With DFT (r2SCAN), we obtain for a Zn atom (bonded to 5 O; to 4 O without the defect; 3.90 Å from the defect) at interstitial H (charge -1; as a hydroxyl; nearest metals Zn at 2.4 Å, Zn at 2.6 Å, In at 2.8 Å, In at 2.8 Å and In at 2.9 Å) in amorphous InGaZnO4 (remark: not checked against measurements; a learned potential made the glass; it may ionize in a larger cell; metals trap two of the electrons, and in HSE06 such forms are almost never as stable as charge +1; without the cell's charged background, about 0.2 eV higher per unit of positive charge; with the core hole its sign may differ) a Zn 1s BE shift (initial state only) vs. mean Zn BE of the defect-free film of -0.21 eV and an initial-state contribution to the Zn 1s binding energy shift, referenced to the same atom with no defect present of 0.07 eV.